Simulation summary

HSE06 on r²SCAN geometries gives a Ga atom (bonded to 4 O; 3.16 Å from the defect) at interstitial H (charge -1; as a hydroxyl; nearest metals Ga at 2.5 Å, Ga at 2.7 Å, In at 2.8 Å, Ga at 3.2 Å and Zn at 3.2 Å) in InGaZnO4 in the amorphous phase (remark: such values missed their lab check; a learned potential made the glass; it may ionize in a larger cell; metals trap two of the electrons, and in HSE06 such forms are almost never as stable as charge +1; includes a lasting rearrangement of the glass) a quadrupole interaction constant C_Q of the ⁷¹Ga nucleus of 21.9 MHz.